{"compound": "Al(CH3)2Cl* + TaCl5* → Al(CH3)2Cl2* + TaCl4* step on the (110) surface of Al3Ta with Al termination", "method": "harmonic transition-state theory on rev-vdW-DF2", "remark": "this method missed its lab check on barriers; further bonds break past the saddle", "log10 of the forward rate constant in s⁻¹ (200 °C, per site at unit coverages)": 7.7, "log10 of the forward rate constant in s⁻¹ (300 °C, per site at unit coverages)": 8.6, "log10 of the forward rate constant in s⁻¹ (400 °C, per site at unit coverages)": 9.3}
{"compound": "decomposition step of surface-bound cyclic CCH2CH2CHCHCH2CH2CH to cyclic CCH2CH2CCHCH2CH2CH plus adsorbed H on Ir(211)", "method": "harmonic transition-state theory on rev-vdW-DF2", "remark": "this method missed its lab check on barriers", "log10 of the forward rate constant in s⁻¹ (200 °C)": 11.1, "log10 of the forward rate constant in s⁻¹ (300 °C)": 11.4, "log10 of the forward rate constant in s⁻¹ (400 °C)": 11.6, "log10 of the backward rate constant in s⁻¹ (300 °C, per site at unit coverages)": 7.4}
{"compound": "*C2H4 → *CH2CH + *H on the Al/Co-terminated CoAl(110) facet", "method": "harmonic transition-state theory on optB88-vdW//rev-vdW-DF2", "remark": "the same calculation in rev-vdW-DF2 missed its lab check on barriers", "log10 of the forward rate constant in s⁻¹ (200 °C)": 10.7, "log10 of the forward rate constant in s⁻¹ (300 °C)": 11.1, "log10 of the forward rate constant in s⁻¹ (400 °C)": 11.5, "log10 of the backward rate constant in s⁻¹ (300 °C, per site at unit coverages)": 8.3, "log10 of the reaction probability per collision from the gas (300 °C)": 0.0}
{"compound": "the reaction BO* → B* + O* on Si-terminated tetragonal WSi2(112)", "method": "harmonic transition-state theory on RPBE//rev-vdW-DF2", "remark": "the surface itself rearranges; a lower path, on which other bonds change too, may exist; the barrier may be too low, as DFT didn't follow the whole path", "log10 of the forward rate constant in s⁻¹ (200 °C)": -6.5, "log10 of the forward rate constant in s⁻¹ (300 °C)": -3.1, "log10 of the forward rate constant in s⁻¹ (400 °C)": -0.7}
{"compound": "fragmentation of surface-bound SiN into adsorbed N and Si atoms on the Si-terminated (011) facet of PtSi (Miller indices for b < a < c)", "method": "harmonic transition-state theory on optB88-vdW//rev-vdW-DF2", "remark": "the same calculation in rev-vdW-DF2 missed its lab check on barriers; the surface itself rearranges", "log10 of the forward rate constant in s⁻¹ (200 °C)": -0.6, "log10 of the forward rate constant in s⁻¹ (300 °C)": 1.8, "log10 of the forward rate constant in s⁻¹ (400 °C)": 3.4, "log10 of the backward rate constant in s⁻¹ (300 °C, per site at unit coverages)": 10.8}
{"compound": "surface reaction MoHOCl3* + H* ⟶ MoOCl3* + H2* on the Mo(110) slab", "method": "harmonic transition-state theory on RPBE//rev-vdW-DF2", "remark": "only an estimate, as no saddle converged", "log10 of the forward rate constant in s⁻¹ (200 °C, per site at unit coverages)": 4.6, "log10 of the forward rate constant in s⁻¹ (300 °C, per site at unit coverages)": 6.4, "log10 of the forward rate constant in s⁻¹ (400 °C, per site at unit coverages)": 7.6, "log10 of the backward rate constant in s⁻¹ (300 °C, per site at unit coverages)": 11.8}
{"compound": "CH3CH(CH3)NCCH3* → CH3C(CH3)NCCH3* + H* on the Al-terminated θ-CuAl2(001) surface", "method": "harmonic transition-state theory on rev-vdW-DF2", "remark": "this method missed its lab check on barriers", "log10 of the forward rate constant in s⁻¹ (200 °C)": 5.3, "log10 of the forward rate constant in s⁻¹ (300 °C)": 6.6, "log10 of the forward rate constant in s⁻¹ (400 °C)": 7.5, "log10 of the backward rate constant in s⁻¹ (300 °C, per site at unit coverages)": 8.7}
{"compound": "CHNH2(ads) → CHNH(ads) + H(ads) on hexagonal MoSi2(10-11) (Si termination)", "method": "harmonic transition-state theory on RPBE//rev-vdW-DF2", "log10 of the forward rate constant in s⁻¹ (200 °C)": 3.5, "log10 of the forward rate constant in s⁻¹ (300 °C)": 5.2, "log10 of the forward rate constant in s⁻¹ (400 °C)": 6.4, "log10 of the backward rate constant in s⁻¹ (300 °C, per site at unit coverages)": 0.4}
{"compound": "the reaction Ni(CH2CHCH2)(Cp)* → Ni(Cp)* + CH2CHCH2* on Ni/Si-terminated NiSi(111)", "method": "harmonic transition-state theory on rev-vdW-DF2", "remark": "this method missed its lab check on barriers", "log10 of the forward rate constant in s⁻¹ (200 °C)": 8.7, "log10 of the forward rate constant in s⁻¹ (300 °C)": 9.6, "log10 of the forward rate constant in s⁻¹ (400 °C)": 10.2, "log10 of the backward rate constant in s⁻¹ (300 °C, per site at unit coverages)": -13.0, "log10 of the reaction probability per collision from the gas (300 °C)": 0.0}
{"compound": "scission of AlHCl2* into AlCl2* and H* on γ-TiAl(110) terminated by Al", "method": "harmonic transition-state theory on optB88-vdW//rev-vdW-DF2", "remark": "the same calculation in rev-vdW-DF2 missed its lab check on barriers", "log10 of the forward rate constant in s⁻¹ (200 °C)": 11.9, "log10 of the forward rate constant in s⁻¹ (300 °C)": 12.1, "log10 of the forward rate constant in s⁻¹ (400 °C)": 12.3, "log10 of the backward rate constant in s⁻¹ (300 °C, per site at unit coverages)": 8.1, "log10 of the reaction probability per collision from the gas (300 °C)": 0.0}
{"compound": "breakdown of CCCC already adsorbed on Co/Si-terminated CoSi(100) into CCC* and adsorbed C", "method": "harmonic transition-state theory on rev-vdW-DF2", "remark": "this method missed its lab check on barriers; the surface itself rearranges", "log10 of the forward rate constant in s⁻¹ (200 °C)": 3.4, "log10 of the forward rate constant in s⁻¹ (300 °C)": 4.9, "log10 of the forward rate constant in s⁻¹ (400 °C)": 6.0, "log10 of the backward rate constant in s⁻¹ (300 °C, per site at unit coverages)": 8.4}
{"compound": "loss of one H atom from adsorbed RuH(PF2)(PF3)2 to the Ru(0001) surface, leaving Ru(PF2)(PF3)2* and H*", "method": "harmonic transition-state theory on rev-vdW-DF2", "remark": "this method missed its lab check on barriers", "log10 of the forward rate constant in s⁻¹ (200 °C)": 11.0, "log10 of the forward rate constant in s⁻¹ (300 °C)": 11.5, "log10 of the forward rate constant in s⁻¹ (400 °C)": 11.8, "log10 of the backward rate constant in s⁻¹ (300 °C, per site at unit coverages)": 11.4}